Simulation summary

* amorphous SiO2 with 4.1 OH/nm², reaction O-H* + MoO2Cl2 → O-MoO2Cl* + HCl at a full inhibitor layer of bis(dimethylamino)dimethylsilane (bound by SiMe2(NMe2)2 + H* → SiC4H12N* + C2H7N; 2.1 per nm²), less one molecule per cell,, slab cell with a surface area of 1.45 nm²: HSE06-D3(BJ)//r²SCAN+rVV10 (remark: not checked against measurements; a higher saddle may lie on the way; an unconfirmed saddle; one patch of a glass that a learned potential made; the reference layer relaxed to a lower form; the slab has a lower form) transition-state energy referenced to the reactants at infinite separation 0.11 eV, activation energy Ea referenced to the adsorbed state 0.81 eV
* hydroxylated monoclinic ZrO2(-111) with 4.5 bridging OH/nm², reaction O-Zr(C5H5)(NMe2)2* + O3 → O-Zr(NMe2)2(C5H5O3)* (oxidant's insertion; following O-H* + ZrCp(NMe2)3 → O-Zr(C5H5)(NMe2)2* + HNMe2; the grafted Zr is bonded to two O of the surface), lateral cell area of 1.33 nm²: r²SCAN+rVV10 (remark: not checked against measurements; a higher saddle may lie on the way; one determinant describes ozone poorly) apparent barrier referenced to separated reactants -0.03 eV, activation energy for the back reaction 1.13 eV
* clean ruthenium (0001) surface, reaction Hf(OtBu)4 → C16H35HfO4* + H* (by C-H scission; Hf(OtBu)4 = tetrakis(tert-butoxo)hafnium) at a full inhibitor layer of aniline (bound by aniline → C6H6N* + ½ H2; 1.9 per nm²), slab cell with a surface area of 1.57 nm²: r²SCAN+rVV10 (remark: not checked against measurements) transition-state energy referenced to the reactants at infinite separation -0.27 eV, activation energy Ea referenced to the adsorbed state 1.05 eV, transition-state destabilization by the inhibitor (positive if raised), inhibited minus uninhibited surface at their respective best sites 2.05 eV, reaction energy from the separated reactants to the adsorbed products -0.85 eV
* clean copper (111) surface, reaction Hf(NO3)4 → HfN4O12* (with its ring open) at a full inhibitor layer of aniline (bound by aniline → C6H6N* + ½ H2; 5.4 per nm²), less one molecule per cell,, slab cell with a surface area of 1.48 nm²: r²SCAN+rVV10 (remark: not checked against measurements; from a constrained structure, not a true saddle; the top may be a constrained point on the way into the layer) transition-state energy referenced to the reactants at infinite separation 0.95 eV
* pristine (100) surface of TiN, reaction [C2H3O2]* + WF6 → F* + [C2H3O2]WF5* at a full inhibitor layer of acetic acid (bound by AcOH → C2H3O2* + ½ H2; 5.6 per nm²), slab cell with a surface area of 1.78 nm²: r²SCAN+rVV10 (remark: not checked against measurements; an unconfirmed saddle) transition-state energy referenced to the reactants at infinite separation -0.44 eV
* NH2/NH-terminated amorphous Si3N4 (4.3 NH2/nm², 4.3 NH/nm²), reaction [C2H3O2]* + Hf(MeCp)2Me2 → Me* + [C2H3O2]Hf(MeCp)2Me (Hf(MeCp)2Me2 = dimethylbis(methylcyclopentadienyl)hafnium) at a full inhibitor layer of acetic acid (bound by AcOH + NH2* → C2H3O2* + NH3; 4.3 per nm²), slab cell with a surface area of 1.16 nm²: optB88-vdW//r²SCAN+rVV10 (remark: not checked against measurements; an unconfirmed saddle; its edge-sharing tetrahedra may be unusually reactive; one patch of a glass that a learned potential made; the slab has a lower form) transition-state energy referenced to the reactants at infinite separation 1.33 eV, activation energy Ea referenced to the adsorbed state 2.54 eV
* bare W(110), reaction Mo(cht)(CO)3 → C10H7MoO3* + H* (by C-H scission; Mo(cht)(CO)3 = tricarbonyl(cycloheptatriene)molybdenum) at a full inhibitor layer of acetylacetone (enol) (bound by Hacac → C5H7O2* + ½ H2; 2.7 per nm²), 1.48 nm² cell: rev-vdW-DF2//r²SCAN+rVV10 (remark: not checked against measurements) transition-state energy referenced to the reactants at infinite separation 2.49 eV, activation energy Ea referenced to the adsorbed state 3.02 eV, transition-state destabilization by the inhibitor (positive if raised), inhibited minus uninhibited surface at their respective best sites 7.74 eV
* clean molybdenum (110) surface, reaction Mo(MeCp)(CO)2(NO) → O* + C8H7MoNO2* (Mo(MeCp)(CO)2(NO) = dicarbonyl(methylcyclopentadienyl)(nitrosyl)molybdenum) at a full inhibitor layer of bis(dimethylamino)dimethylsilane (bound by SiMe2(NMe2)2 → SiC6H17N2* + ½ H2; 2.0 per nm²), slab cell with a surface area of 1.54 nm²: optB88-vdW//r²SCAN+rVV10 (remark: not checked against measurements; from a constrained structure, not a true saddle; the inhibitors move aside, over an unknown barrier; the top may be a constrained point on the way into the layer) transition-state energy referenced to the reactants at infinite separation -0.43 eV, transition-state destabilization by the inhibitor (positive if raised), inhibited minus uninhibited surface at their respective best sites 5.55 eV